First-principles data

Crystal  Symmetry  Case  Theory  Result
Sr₈RuMn₃O₁₆  No. 139  -  PBE+U  average volume per atom 13.8 Å³ per atom
Co₂PtAl  No. 47  (100) in-plane biaxial strain of +1.6%, no out-of-plane cell relaxation  MACE-MPA-0 (machine-learned potential)  E_strained − E_unstrained 9.584 meV/atom; mean in-plane normal stress in the tension-positive convention 7.176 GPa
HCoSe₂  No. 63  -  PET-OMat-S (machine-learned potential)  Voigt–Reuss–Hill shear modulus 23.02 GPa; Hill-averaged Young's modulus 62.78 GPa; Poisson's ratio (Hill) 0.364; polycrystalline longitudinal elastic wave velocity vl 4.463 km/s; polycrystalline transverse sound velocity 2.066 km/s; elastic-constant Debye temperature TD 270.7 K
KLiMoN2  P-4m2  -  PBE  near-Fermi-level density of states (DOS, window half-width ≈ 0.2 eV) 0.168 states/eV per atom